crystal; case; theory; remark; change in n-type Schottky barrier height, ΔSBH_n (positive with rising EWF) [eV]
V_N in an a-Al₂O₃ stack with TaN(001) electrodes on both sides and 4.8 excess O/nm²; 4.4 Å inside the electrode from interface 1, at a site bonded to 6 Ta, 8.0×10¹³ per cm²; DFT-r2SCAN; "one site in one model; only its sign was checked against measurements"; 0.13